{"compound": "dangling bond on an N atom bonded to three Ga, near the Al2SiO5–GaN(0001) interface", "system": "1.1 Å into the GaN from interface 2, the N face, (000-1), of GaN against Al2SiO5, total charge +1, reaction: among the atoms of N-H + H on an anion, a step that breaks N-H, Al-O, O-H, O-Al, Al-O and Al-O and forms N-H, Al-O, O-Al, Al-O, O-Al and O-H", "method": "HSE06", "remark": "one path at one site in one model; a more direct path may be much lower; an end point may not be fully relaxed; more than one step, with one saddle converged; not checked against measurements", "E(TS) − E(neutral DB) − E(H2, gas) − E(hole at GaN VBM) [eV]": -2.90}